r2SCAN meta-GGA gives FeZnGaGe (P42nm) a mass density of 7.15 g cm⁻³, a decomposition energy (negative if stable) of 89 meV/atom and an E_coh of 3.18 eV atom⁻¹.